DFT results

## a-Y–Zr–Al–O (18.1 at.% Y, 11.3 at.% Zr, 8.3 at.% Al and 62.3 at.% O)
r2SCAN with HSE06's shift results
remark: a learned potential made the glass
computed optical band gap (Tauc): 5.377 eV
real part of the refractive index at 633 nm: 1.995